O on N's site in a stack of amorphous HfO2 and amorphous SiO2 between TiN(001) electrodes with 1.7 more O per nm², 4.2 Å inside the electrode from interface 1 (with the amorphous HfO2), at a site bonded to 6 Ti, 8.6×10¹³ per cm² by r²SCAN (remark: one site in one model; not checked against measurements) → formation energy at the electrode's Fermi level (against O2 molecules and N2 molecules) -1.64 eV
the aqueous reaction H3PO4 + H6N2O2Si2 (SMILES O[Si]1(O)N[SiH2]N1) → Si(OH)2(NHSiH2NH2)(OP(O)(OH)2), undissociated molecules at 1 mol/L in pure water, no explicit solvent by DLPNO-CCSD(T)/CBS//B3LYP-D4 plus ωB97M-V/SMD solvation (remark: checked against only a few measurements) → Gibbs energy of reaction at 25 °C -119.8 kJ/mol
rutile-phase TiO2 with 1 substitutional Sn on the Ti sublattice per 8-formula-unit supercell, (101) film clamped to the lattice of MoO2, space group P1 by r2SCAN+rVV10 (remark: not checked against measurements; for one orientation of the dopants) → effective coordination number of Sn 6, largest displacement of Sn from its ideal site 0.01 Å, largest displacement of O from its ideal site 0.11 Å
Si(100)-(2×1), with one H on each dimer atom, reaction SnCl4 → SnCl3* + Cl* (opening one of the surface's Si-Si bonds), 1.18 nm² cell by HSE06-D3(BJ)//r2SCAN+rVV10 (remark: not checked against measurements; other bonds change too) → reaction energy (from the separated reactants to the adsorbed products) -1.18 eV
the gas-phase dissociative electron attachment e⁻ + SiF3(acac) → SiF3⁻ + acac, acac: acetylacetonato by r2SCAN-D4//ωB97X-D3(BJ) (remark: not checked against measurements) → thermochemical threshold energy at 0 K 2.44 eV
a single Ir adatom on TiN(111), with a full layer of O in the places of the next N, unreacted with the surface by r2SCAN+rVV10 (remark: this method missed its lab check; rests on an intact structure that is metastable against reacting with the surface; an idealized termination) → binding energy against the free atom (positive if bound) 1.63 eV
ligand-exchange pathway from Al(C2H5)3 + AlH3 to AlH(C2H5)2 + AlH2(C2H5) in the gas phase by PW6B95-D3(BJ)//ωB97X-D3(BJ) (remark: not checked against measurements) → reaction enthalpy at 298 K -0.6 kJ/mol
hydroxyl-covered MgO(111) with a starting bridging OH coverage of 13.1 nm⁻², after ligand exchange of 1.1 OH per nm² for Cl, reaction OH(surface) + HCl(g) → Cl(surface) + H2O(g), 0.92 nm² cell by r2SCAN+rVV10 (remark: not checked against measurements) → mean reaction energy (from zero up to this coverage) -0.39 eV
a free-standing (010) film of 6 cation layers cut from monoclinic (P21/c) HfO2, with 1 × (O replaced by NH) on each face per 26 Å² cell by r2SCAN+rVV10 (remark: not checked against measurements; sensitive to the arrangement of H) → magnitude of the difference between its faces' vacuum levels 0.00 eV, change in ionisation energy from the bare film (from the bulk band edge, mean of both faces) -1.17 eV
unimolecular decomposition of the free ReI4 cation to I + ReI3⁺ by ωB97M-V//ωB97X-D3(BJ) (remark: not checked against measurements) → dissociation energy at 0 K 2.16 eV
beta-silicon nitride, Sb_Si center by HSE06 → distance from the Sb atom to its nearest neighbour, N (charge +1) 1.92 Å, displacement of the Sb atom from the lattice site (charge +1) 0.09 Å, distance from the Sb atom to its nearest neighbour, N (charge -1) 2.03 Å, displacement of the Sb atom from the lattice site (charge -1) 1.68 Å, distance from the Sb atom to its nearest neighbour, N (charge -3) 2.10 Å, displacement of the Sb atom from the lattice site (charge -3) 1.95 Å
non-crystalline SiO2 with 4.1 surface OH groups per square nanometer, (dimethylamino)dimethyl(3,3,3-trifluoropropyl)silane adsorbed, 1.45 nm² cell, gas at 10 Pa by transition-state theory on HSE06-D3(BJ)//r2SCAN+rVV10 (remark: not checked against measurements; one patch of a glass that a learned potential made; the slab has a lower form) → log10 of the equilibrium fractional coverage by the intact molecule, ignoring reactions (250 °C) -4.2
half-monolayer (2×1) phase of O in triply coordinated sites on Mo(110), surface Mo atom (bonded to H, O and 10 Mo; 1.1 Å below the adsorbate-free surface's top heavy atom; one of 2 alike) beside intact adsorbed trisilylamine, coverage 0.89 per nm² by RPBE ΔSCF on r2SCAN+rVV10 geometries (remark: its lab check passed, but had no case like this; at best metastable, as a reacted form is lower) → core-level Mo 3d5/2 binding energy (from the Fermi level, calibrated to one measured line) 227.98 eV, core-level Mo 3d5/2 binding-energy shift (relative to the substrate's own line) 0.09 eV
amorphous phase of In-Ga-Zn-O with 1:1:4 cation stoichiometry, O atom (bonded to 1 Ga and 3 Zn; 3.56 Å from the defect) at interstitial H (charge +1; as a hydroxyl; nearest metals Ga at 2.5 Å, Zn at 2.5 Å, Zn at 2.5 Å, Zn at 2.6 Å and Zn at 2.9 Å) by LAK on r2SCAN geometries (remark: such values missed their lab check; a learned potential made the glass) → quadrupole coupling C_Q of ¹⁷O -3.15 MHz
gas-phase dissociative ionization e⁻ + ZnEt2(thf) → ZnEt(thf) + C2H5⁺ + 2 e⁻, thf: tetrahydrofuran by ωB97M-V//ωB97X-D3(BJ) (remark: not checked against measurements) → thermochemical threshold energy at 0 K 10.94 eV
InGaZnO4 in a low-density amorphous state at 4.75 g/cm³, O atom (bonded to 2 In and 1 Zn; 3.94 Å from the defect) at an O vacancy holding one H (charge +1; as H on metal; the missing O was bonded to 2 In and 1 Ga; nearest metals Ga at 1.7 Å, In at 2.0 Å, In at 2.4 Å, Ga at 3.3 Å and Zn at 3.8 Å) by r²SCAN (remark: such values missed their lab check; a learned potential made the glass) → quadrupole coupling C_Q of ¹⁷O 4.31 MHz, field-gradient asymmetry η 0.52
the gas-phase dissociation InH3(NCMe) → InH2(NCMe) + H, NCMe: acetonitrile by B2GP-PLYP-D3(BJ)//ωB97X-D3(BJ) (remark: not checked against measurements) → bond dissociation energy at 0 K 3.06 eV
vacancy-compensated Hf-doped zinc-blende AlN (Hf on 12.5% and vacancies on 4.17% of cation sites), stress-free, one quasi-random Al40Hf6N48 cell by HSE06 on r2SCAN+rVV10 geometries (remark: not checked against measurements) → highest filled level relative to the wurtzite phase's (aligned at the anions) 0.22 eV, lowest empty level relative to the wurtzite phase's (aligned at the anions) -0.92 eV
reaction of surface-bound MoO(OH)Br2 with one hydrogen adatom that leaves MoOBr2 and H2O adsorbed on the Mo/N-terminated (001) face of beta-phase Mo2N by RPBE//rev-vdW-DF2 (remark: the saddle is only one stage's, and another may be higher; DFT didn't follow the whole path) → activation barrier from the separately adsorbed reactants 1.96 eV
corundum (alumina), V_Al center, charge -1, spin 1, about C1 symmetry, nucleus: O with 3 Al at 1.76 to 1.86 Å, 2.82 Å from the atom with the most spin by PBEsol on HSE06 geometries → isotropic ¹⁷O hyperfine coupling a -2.66 MHz, axial ¹⁷O hyperfine coupling b (A∥ = a + 2b) -6.99 MHz, quadrupole coupling eQVzz/h of ¹⁷O 1.37 MHz, net spin on the atom (in its Voronoi cell) 0.090 electrons
gaseous CdF2, name: cadmium difluoride by ωB97M-V without VV10//ωB97X-D3(BJ) → dipole moment 0.01 D
4H-silicon carbide, O_i-V_Si complex, 4H polytype, charge +1, spin 1/2, on the hexagonal site of Si, about Cs symmetry, nucleus: Si with 4 C at 1.87 to 1.90 Å, 4.57 Å from the atom with the most spin, mean of 2 alike by r2SCAN on HSE06 geometries (remark: a lower, rearranged state exists; the isotropic part lacks core polarization) → isotropic ²⁹Si hyperfine coupling a -10.7 MHz, axial ²⁹Si hyperfine coupling b (A∥ = a + 2b) -1.35 MHz
rutile germanium dioxide (P42/mnm, No. 136), N_O center, charge 0, spin 1/2, about C2v symmetry, nucleus: N with 3 Ge at 1.91 to 1.93 Å, part of the defect and with the most spin by PBEsol on HSE06 geometries → isotropic ¹⁴N hyperfine coupling a 24.1 MHz, axial ¹⁴N hyperfine coupling b (A∥ = a + 2b) 37.2 MHz, quadrupole coupling eQVzz/h of ¹⁴N 2.94 MHz, net spin on the atom (in its Voronoi cell) 0.790 electrons
Bi-substituted Si3Ge (P-4m2, 2.08% of Ge atoms replaced, dopant density 2.5×10²⁰ cm⁻³), ordered alloy, periodic array of neutral dopants, at the undoped r2SCAN lattice, no spin-orbit coupling by TASK on r2SCAN geometries (remark: not checked against measurements) → Fermi level above the conduction band edge (undoped host with as many electrons in rigid bands) 0.297 eV, density of states at the Fermi level (undoped host with as many electrons in rigid bands) 2.2e+21 per eV per cm³
interstitially incorporated Co in amorphous Al2O3, Fermi level at mid-gap by DD-PBE0 on r2SCAN geometries (remark: not checked against measurements; a learned potential made the glass) → most stable charge state 2 e
reaction WO2Cl2(g) + 5/3 Si3H8(g) → WSi2(s) + SiCl2(g) + 2 SiO(g) + 20/3 H2(g) by ωB97M-V with measured sublimation enthalpies and rev-vdW-DF2's formation energy of the solid (remark: this method missed its lab check) → reaction enthalpy at 298 K 0.38 eV
reaction Rh(acac)(CO)2* + H* → Rh(CO)2* + Hacac* on Rh(111) precovered with 5.1 H per nm², 1.57 nm² cell, Hacac: acetylacetone (enol), acac: acetylacetonate by RPBE//rev-vdW-DF2 (remark: the barrier may be too low, as DFT didn't follow the whole path; DFT didn't follow the whole path) → activation barrier from the separately adsorbed reactants 1.33 eV
InGaZnO4 (R3m) with Ta on 25% of the Zn sites (3.1×10²¹ cm⁻³), crystal with Ga and Zn in separate layers, periodic array of neutral dopants, at the undoped r2SCAN lattice, site symmetry m, no spin-orbit coupling by HSE06 on r2SCAN geometries (remark: not checked against measurements; another form is close in energy, and other methods may prefer it; the valence band edge is ill-defined) → mean energy of the lowest majority-spin Ta d level in the conduction band (above the valence band edge) 3.57 eV, bottom of the lowest majority-spin Ta d level in the conduction band (above the valence band edge) 3.47 eV, top of the lowest majority-spin Ta d level in the conduction band (above the valence band edge) 3.66 eV, filling of the lowest majority-spin Ta d level in the conduction band 100 %, share on Ta of the lowest majority-spin Ta d level in the conduction band 75 %
CoH(PF3) on Si-terminated CoSi2(111) by rev-vdW-DF2 → net Bader charge on the adsorbate -0.39 e, work function change on adsorption (one adsorbate per 1.12 nm²) 0.16 eV, highest harmonic wavenumber of the adsorbate 1374 cm-1
gaseous Mg(thd)2⁺, doublet, cation of: bis(2,2,6,6-tetramethyl-3,5-heptanedionato)magnesium by ωB97X-D3(BJ) → Hirshfeld charge on the Mg atom 0.62 e, least positive Hirshfeld charge on one 2,2,6,6-tetramethyl-3,5-heptanedionato ligand -0.20 e, most positive Hirshfeld charge on one 2,2,6,6-tetramethyl-3,5-heptanedionato ligand 0.58 e, Hirshfeld spin population on the Mg atom 0.01, lowest Hirshfeld spin population on one 2,2,6,6-tetramethyl-3,5-heptanedionato ligand 0.00, highest Hirshfeld spin population on one 2,2,6,6-tetramethyl-3,5-heptanedionato ligand 0.99
Sb_6 cluster on monolayer WSe2, lowest heaped or upright form by r2SCAN+rVV10 → shortest Sb-Sb distance within the cluster 2.85 Å, shortest distance to a surface Se atom 3.70 Å, net Bader charge on the cluster 0.09 e, net Hirshfeld spin moment on the cluster 0.0 μB, adhesion energy against the free cluster frozen in this shape (positive if bound) 0.87 eV
CH2CC* on Al/Ni-terminated NiAl(110) by rev-vdW-DF2 (remark: this method missed its lab check) → formation energy (against CH4(g) and H2(g)) 4.37 eV